[r²SCAN] (011) Zr₂VCrAs₂ surface (Pmc2₁, No. 26): surface formation energy = 1.83 J m⁻²
[DFT-LDA] VPd₂Au (I4/mmm, No. 139): max. atomic moment = 1.10 Bohr magnetons, saturation magnetization = 0.00 T, unsigned degree of spin polarisation at EF = 0.00 %, magnetic energy difference ΔE = E_other − EFM (lowest-energy other order) = -15 meV per magnetic atom
[PBEsol+DMFT at 600 K, paramagnetic] MnN₂ (P4̄m2, No. 115), double counting: following, bands: pbesol, kelvin: 600: PM-state E_gap (DMFT) = 0.0 eV, mass renormalisation factor within DMFT = 1.20, Sommerfeld constant per formula unit calculated within DMFT = 4.2 mJ/(mol K²), largest long-lived local moment of the paramagnet along a single axis from dynamical mean-field theory = 0.20 Bohr magnetons, largest instantaneous local magnetic moment along one axis from DMFT = 1.84 Bohr magnetons
[HSE] KSn₄S₈ (C2/m, No. 12): theoretical band gap = 1.00 eV
[r²SCAN] ReIrB₂ (P6̄m2, No. 187), NM calculation: average volume per atom = 10.6 Å^3/atom
[r²SCAN] ScGaO (P2₁/c, No. 14): magnetic moment per atom = 0.00 μB/atom
[RPBE] Cu₈Si (Fm3̄m, No. 225), compare: mixture: V_RPBE = 12.51 Å^3/atom, RPBE formation energy = -0.011 eV/atom
[HSE] CoF₂ (P3̄1m, No. 162): theoretical band gap = 4.98 eV
[r2SCAN+rVV10] BaHfSeS₂ (Pnma, No. 62): magnetic moment per atom = 0.00 μB/atom
[r2SCAN+rVV10] Ag₂TiSnO₆ (Pmmn, No. 59): average volume per atom = 11.3 Å^3/atom
[r2SCAN+U] LiNbO3-type MnTiO₃: magnetic moment per atom = 0.00 μB/atom
[r²SCAN] GaBN2 (Pna21): magnetic moment per atom = 0.00 μB/atom